r2SCAN+rVV10 predicts that the reaction CF3COOH → O2CCF3* + H* (opening one of the surface's Si-O bonds) on methylated a-SiO2 representing SiOCH, with surface densities of 2.8 nm⁻² for Si-CH3 and 1.4 nm⁻² for OH (1.45 nm² periodic slab model) (remark: one patch of a glass that a learned potential made; the slab may have a lower form) has a Bader partial charge on the reacting Si atom in the transition-state structure of 3.21 e and a Bader partial charge on the reacting H atom in the transition-state structure of 0.65 e.